DFT results

compound, system, method, remark, reaction energy for separately adsorbed reactants and products [eV]
the reaction Al(C2H5)Cl* → Al(C2H5)* + Cl* on Al/Ir-terminated IrAl(110), -, RPBE//rev-vdW-DF2, this method puts whole depositions too far uphill, 0.12
reaction Ir(EtCp)(cod)* → Ir(cyclo[CCH2CH2CHCHCH2CH2CH])(EtCp)* + H* on Si-terminated IrSi(011) (axes b < a < c), "cod: 1,5-cyclooctadiene", RPBE//rev-vdW-DF2, this method puts whole depositions too far uphill, -0.21